DFT results

Calculations on a substrate-free TiO$_2$ film (tetragonal rutile, P42/mnm) with (110) orientation and 4 layers of cations (2×1 supercell, 2 NH$_3$ adsorbed on each surface per 38 Å² cell) with r2SCAN+rVV10 (remark: not checked against measurements) yield an average bond length of surface NH$_3$ bonded to 1 metal atom of 2.37 Å, an avg. NH$_3$ Bader charge (at the surface, bound to 1 cation) of 0.06 e, an average bond length d$_{avg}$ of surface O coordinated to 2 metal atoms of 1.85 Å, an average Bader charge on surface O atoms bonded to 2 cations of -1.12 e, an average bond length d$_{avg}$ of surface O coordinated to 3 metal atoms of 1.96 Å and an average Bader charge on surface O atoms bonded to 3 cations of -1.21 e.
With r2SCAN+rVV10, we obtain for a slab model of the tetragonal HfO$_2$ (101) surface (P42/nmc, free-standing, 5 cation layers) (3 adsorbed NH$_3$ per face per 45 Å² surface unit cell, indices based on a 3.6 × 3.6 × 5.2 Å unit cell) (remark: not checked against measurements; it may have no barrier to the lower form; only metastable) an average bond length of surface NH$_3$ bonded to 1 metal atom of 2.38 Å, an avg. NH$_3$ Bader charge (at the surface, bound to 1 cation) of 0.03 e, an average bond length d$_{avg}$ of surface O coordinated to 2 metal atoms of 2.04 Å, an average Bader charge on surface O atoms bonded to 2 cations of -1.30 e, an average bond length d$_{avg}$ of surface O coordinated to 3 metal atoms of 2.11 Å and an average Bader charge on surface O atoms bonded to 3 cations of -1.33 e.